First-principles data

fluorite-type O2Si; HSE06 hybrid DFT; formation energy: -1.6 eV per atom; vs measured: O2Si (amorphous, glass): formation enthalpy -903.49 kJ/mol